Computed values

vitreous As$_{2}$Se$_{3}$, one Ar atom, lowest-energy interstitial site of one cell, centre 2.83 Å from the nearest pristine host atom, shortest contact with the host Ar···Se 3.26 Å by PBE0-D3(BJ) on r²SCAN+rVV10 geometries (remark: not checked against measurements; a learned potential made the glass) → dissolution energy (referenced to the free gas, negative if favorable) -0.03 eV